First-principles data

Task: estimate the rVV10 result for a nanosheet of TiSnPt$_{2}$Se$_{8}$ (No. 8) (2-layer-thick film).
Answer: cleavage energy 0.4 J/m^2

Task: estimate the MACE-MPA-0+D3(BJ) (machine-learned potential) result for a nanosheet of Hg$_{4}$TeSO$_{8}$ (No. 3) (2-layer-thick film).
Answer: cleavage energy 0.7 J/m^2